Calculated properties

Crystal, Space group, Functional, Difference between the direct and fundamental band gaps (HSE06+SOC) [eV], SOC-induced band gap narrowing (HSE06) [eV]
Sn2TeS, P21/m, HSE06 with spin-orbit coupling, 0.14, 0.04
PbO, #63, HSE06 with spin-orbit coupling, 0.24, 0.12
ScSbS3, Pnma, HSE06 with spin-orbit coupling, 0.07, 0.04
CsCrO3F, #9, HSE06 with spin-orbit coupling, 0.00, 0.00
SnO, #29, HSE06 with spin-orbit coupling, 0.51, 0.05
NaLiGeF6, #149, HSE06 with spin-orbit coupling, 0.15, 0.00
Mg2CdZn2Te5, #119, HSE06 with spin-orbit coupling, 0.00, 0.29
Sr3Ta6Si4O26, #189, HSE06 with spin-orbit coupling, 0.00, 0.02